B3LYP-D4/C-PCM predicts that the intermediate in the aqueous cleavage of the Si-O bond of Si(OH)3-OH by F⁻ (4 further explicit waters, etchant at 1 mol/L, associative path; at this point: adduct) has a silicon–oxygen separation along the bond to the leaving group of 1.679 Å, a length of the new Si-F bond of 1.766 Å and a ∠(new ligand–central atom–leaving group) of 89 degrees.

B3LYP-D4/C-PCM gives the third transition state in the aqueous cleavage of the Si-O bond of Si-OH at a corner of the cage Si4O6, whose other corners bear H (a cluster model of SiO2) by acid hydrolysis with H3O⁺ (3 further explicit waters, etchant at 1 mol/L, associative path; at this point: H transfer) a silicon–oxygen separation along the bond to the leaving group of 1.762 Å and a magnitude of the imaginary vibrational frequency of 338 cm^-1.

B3LYP-D4/C-PCM predicts that the sixth transition state in the aqueous cleavage of the Si-O bond of Si(NH2)2(OH)-OSiH3 (a cluster model of silicon oxynitride) by HF with HCl (3 further explicit waters, etchant at 1 mol/L, its parts already together, associative path; at this point: H transfer) has a silicon–oxygen separation along the bond to the leaving group of 1.868 Å and a magnitude of the imaginary vibrational frequency of 539 cm^-1.

B3LYP-D4/C-PCM gives the third intermediate in the aqueous cleavage of the Si-O bond of Si(NH2)2(OH)-OSiH3 (a cluster model of silicon oxynitride) by H3PO4 with H3O⁺ (3 further explicit waters, etchant at 1 mol/L, its parts already together, associative path; at this point: adduct) a silicon–oxygen separation along the bond to the leaving group of 1.619 Å.

B3LYP-D4/C-PCM predicts that the second intermediate in the aqueous cleavage of the Si-O bond of SiF3-OZr(OH)3 (a cluster model of a silicate of Zr) by HF with H3O⁺ (3 further explicit waters, etchant at 1 mol/L, its parts already together, associative path; at this point: adduct) has a silicon–oxygen separation along the bond to the leaving group of 1.687 Å.

ωB97X-D3(BJ) gives the product complex of the vapor-phase ligand redistribution TaH3(CH3O)2 + SiH4 → TaH4(CH3O) + SiH3OCH3 (singlet) a Si-O bond distance (bond that forms during the reaction) of 1.71 Å and a Mayer bond order of the new Si–O bond made by the reaction of 0.83.

B3LYP-D4/C-PCM gives TS2 for cleavage of the Si–O bond of the SiO2 model cluster Si(OSiH3)F2-OSiH3 by H3PO4 in water (2 further explicit waters, etchant at 1 mol/L, associative path; at this point: H transfer) a silicon–oxygen separation along the bond to the leaving group of 1.819 Å and a magnitude of the imaginary vibrational frequency of 525 cm^-1.

B3LYP-D4/C-PCM predicts that the second intermediate in the aqueous cleavage of the Si-O bond of SiF3-OSn(OH)3 (a cluster model of a silicate of Sn) by water (3 further explicit waters, in pure water, associative path; at this point: adduct) has a silicon–oxygen separation along the bond to the leaving group of 1.634 Å.

B3LYP-D4/C-PCM predicts that TS3 of the acid hydrolysis of the Si-O bond in SiF3-OSi(OH)3 (a SiO2 cluster model) with H3O⁺ in water (4 further explicit waters, etchant at 1 mol/L, associative path; at this point: H transfer) has a silicon–oxygen separation along the bond to the leaving group of 1.835 Å and a magnitude of the imaginary vibrational frequency of 420 cm^-1.

B3LYP-D4/C-PCM gives the second transition state in the aqueous cleavage of the Si-O bond of SiF3-OGa(OH)2(H2O) (a cluster model of a silicate of Ga) by water (3 further explicit waters, in pure water, associative path; at this point: H transfer) a silicon–oxygen separation along the bond to the leaving group of 1.671 Å and a magnitude of the imaginary vibrational frequency of 441 cm^-1.

B3LYP-D4/C-PCM gives the first transition state in the aqueous cleavage of the Si-O bond of Si(OH)3-OCH3 (a cluster model of deposited SiO2) by H3PO4 (3 further explicit waters, etchant at 1 mol/L, associative path; at this point: Si-O forms) a silicon–oxygen separation along the bond to the leaving group of 1.684 Å, a magnitude of the imaginary vibrational frequency of 123 cm^-1, a length of the forming Si–O bond of 2.171 Å and an angle of the bond being formed to the leaving-group bond of 83 degrees.

B3LYP-D4/C-PCM gives the second transition state for Si–O bond cleavage by aqueous F⁻ in the SiO2 cluster model Si(OSiH3)(OH)2-OSiH3 (1 further explicit water, etchant at 1 mol/L, associative path; at this point: Si-O breaks) a silicon–oxygen separation along the bond to the leaving group of 2.383 Å and a magnitude of the imaginary vibrational frequency of 176 cm^-1.

B3LYP-D4/C-PCM gives the second intermediate in the aqueous cleavage of the Si-O bond of SiF3-OSi(OH)3 (a cluster model of SiO2) by water (helped by F⁻) (3 further explicit waters, etchant at 1 mol/L, associative path; at this point: adduct) a silicon–oxygen separation along the bond to the leaving group of 1.701 Å.

B3LYP-D4/C-PCM gives the third intermediate in the aqueous cleavage of the Si-O bond of SiF3-OSi(OH)3 (a cluster model of SiO2) by acid hydrolysis with H3O⁺ (2 further explicit waters, etchant at 1 mol/L, associative path; at this point: adduct) a silicon–oxygen separation along the bond to the leaving group of 1.832 Å.